r²SCAN predicts that Cl substituting for O (site 1 of 4) in SrSnO3 (space group C2221) (1 in 24) has a ⟨d⟩ from the doped site to its 2 NNs of 2.566 Å and a ΔV/V (per-atom volumes) of 6.337 %.